When hexagonal Hf$_2$PtBe$_3$ intermetallic (space group P6$_3$/mmc, #194) is calculated with the learned potential PET-MAD, at its own relaxed structure and not DFT's, the MLIP-relaxed volume is 13.70 Å³ per atom, the E$_f$ (MLIP energies, MLIP-relaxed geometries) is -0.515 eV/atom and the MLIP energy above competing phases (MLIP-relaxed structures) is 72 meV atom⁻¹.
When monoclinic Li$_2$Fe$_3$MoO$_8$ (lithium iron molybdenum oxide) (space group C2, #5) is calculated with r2SCAN+U, the formation energy per atom is -1.86 eV/atom.
We ran DFT-PBE on cubic Cs$_2$NiBr$_6$ (cesium nickel bromide) (space group Fm$\bar{3}$m, #225) and found that its formation energy per atom is -0.98 eV/atom.
We ran DFT-r2SCAN on Si2O3(OH)2 (space group C2) and found that its high-frequency dielectric constant ε$_∞$ (r2SCAN) is 2.25.